Computed values

[rev-vdW-DF2 on r²SCAN+rVV10 geometries] amorphous Nb2O5, reaction Nb-O + NH3 → Nb-NH2 + H-O of one molecule with one Nb-O bond, at one 2.05 Å bond picked as typical, with the attacked Nb bonded to 7 O, and the leaving O to 2 Nb at an angle of 110° to the bond (remark: not checked against measurements; a learned potential made the glass; other bonds change too; the search is unsure in glasses with a metal): encounter complex energy relative to the infinitely separated molecule and glass = -0.59 eV
[r²SCAN+rVV10] amorphous GeSe, reaction Ge-Ge + H2S → Ge-SH + H-Ge of one molecule with one Ge-Ge bond, at one 2.6 Å bond picked for a low transition state, with the attacked Ge bonded to 2 Se and 1 Ge, and the leaving Ge to 2 Se and 2 Ge at angles of 103°, 110° and 127° to the bond (remark: not checked against measurements; a learned potential made the glass; includes a lasting rearrangement of the glass): encounter complex energy relative to the infinitely separated molecule and glass = 0.36 eV
[rev-vdW-DF2 on r²SCAN+rVV10 geometries] organosilicate glass (SiCOH) with CH3/Si = 1 (Si22C22O33H66 model), reaction Si-O + H2S → Si-SH + H-O of one molecule with one Si-O bond, one site picked for a low-lying TS, d(Si–O) = 1.63 Å, ∠Si–O–Si = 132°, attacked Si bound to 3 O + 1 C, leaving O to 2 Si (remark: not checked against measurements; the glass is a bond-switching model): encounter complex energy relative to the infinitely separated molecule and glass = -0.37 eV
[r²SCAN on r²SCAN+rVV10 geometries] B- and P-doped silica glass with B:P:Si = 3:2:14 (simulated as Si28B6P4O75), reaction Si-O + HBr → Si-Br + H-O of one molecule with one Si-O bond, single reaction site picked for a low TS: breaking bond 1.62 Å, first shell of attacked Si 4 O, first shell of leaving O 2 Si, angle at leaving atom 137° (remark: not checked against measurements; the glass is a bond-switching model): encounter complex energy relative to the infinitely separated molecule and glass = -0.10 eV
[rev-vdW-DF2 on r²SCAN+rVV10 geometries] hydrogen-free a-SiOC containing 9 at.% carbon (Si42C10O64 cell), reaction Si-C + CH3OH → Si-OCH3 + H-C of one molecule with one Si-C bond, d(Si–C) = 1.97 Å at one site picked for a low product energy, attacked Si coordination 3 O + 1 C, leaving C coordination 4 Si, ∠ to bond 100°, 110°, 111° (remark: not checked against measurements; the glass is a bond-switching model; other bonds change too): encounter complex energy relative to the infinitely separated molecule and glass = -0.59 eV
[PBE0-D3(BJ) on r²SCAN+rVV10 geometries] amorphous SiOCN with 11% H (modelled as Si40O40N18C10H14), reaction Si-O + HBr → Si-Br + H-O of one molecule with one Si-O bond, at one 1.64 Å bond picked as typical, with the attacked Si bonded to 2 O and 2 C, and the leaving O to 2 Si at an angle of 120° to the bond (remark: not checked against measurements; the glass is a bond-switching model): encounter complex energy relative to the infinitely separated molecule and glass = 0.75 eV
[r²SCAN on r²SCAN+rVV10 geometries] porous organosilicate glass (SiCOH) with two methyl groups to three Si (modelled as Si27C18O45H54), reaction Si-O + CH3OH → Si-OCH3 + H-O of one molecule with one Si-O bond, at one 1.63 Å bond picked for a low product, with the attacked Si bonded to 3 O and 1 C, and the leaving O to 2 Si at an angle of 138° to the bond (remark: not checked against measurements; the glass is a bond-switching model): encounter complex energy relative to the infinitely separated molecule and glass = -0.23 eV
[r²SCAN+rVV10] glassy GeSe2, reaction Ge-Se + H2S → Ge-SH + H-Se of one molecule with one Ge-Se bond, one representative site, d(Ge–Se) = 2.39 Å, ∠Ge–Se–Ge = 80°, attacked Ge bound to 4 Se, leaving Se to 2 Ge (remark: not checked against measurements; a learned potential made the glass): encounter complex energy relative to the infinitely separated molecule and glass = 0.39 eV